Computed values

Calculations on a 2D slab of RhPoAt [C2/m] (1-layer slab) with rev-vdW-DF2 (remark: doubtful: it includes the strain energy of another functional's geometry) yield a formation energy from the elements of 0.0 eV/atom.
With SOGGA, we obtain for a sheet of TiPtSe4 [C2/m] (1 layer) (remark: doubtful: it includes the strain energy of another functional's geometry) a formation energy from the elements of -0.7 eV/atom.
With PET-MAD-S 1.6+D3(BJ) (machine-learned potential), we obtain for a 2D slab of Sn3S4Se2 [C2/m] (1-layer slab) a formation energy from the elements of -0.5 eV/atom.
Calculations on NbRu2NiAl2 [Amm2] with r2SCAN+rVV10 yield a formation energy from the elements of -0.6 eV/atom.